DFT results

r2SCAN run on tetragonal ordered ZnS0.5Se0.5 (space group P-4m2, no. 115), +1.6% (001) biaxial strain finished: lattice constant a = 3.973 Å, lattice constant c = 10.83 Å, density = 4.699 g/cm³, mean distance to the nearest neighbour = 2.394 Å, shortest distance from S to its first shell of neighbours = 2.362 Å, longest distance from S to its first shell of neighbours = 2.363 Å
r2SCAN run on In2S (space group Cmcm), -3% biaxial strain in the (001) plane finished: lattice constant a = 3.837 Å, lattice constant b = 12.23 Å, lattice constant c = 5.995 Å, density = 6.178 g/cm³, mean distance to the nearest neighbour = 2.693 Å, shortest distance from S to its first shell of neighbours = 2.661 Å; vs lab value: unstrained In2S (phase not stated): density = 5.87 g/cm³
r2SCAN run on cubic SiC2N4 (space group Pn-3m, no. 224) finished: lattice constant a = 6.641 Å, density = 1.226 g/cm³, mean distance to the nearest neighbour = 1.268 Å, shortest distance from N to its first shell of neighbours = 1.200 Å, longest distance from N to its first shell of neighbours = 1.200 Å
PBEsol run on trigonal Mn2NiPt9 (space group P-3m1, no. 164) finished: lattice constant a = 5.453 Å, lattice constant c = 6.686 Å, density = 18.56 g/cm³, mean distance to the nearest neighbour = 2.717 Å